Task: estimate the PBEsol result for Cu2HgSnSe2S2 in Fmm2, no. 42.
Answer: energy relative to the composition-weighted average of Cu2HgSnSe4 and Cu2HgSnS4 in their I-42m forms 5.577 meV per atom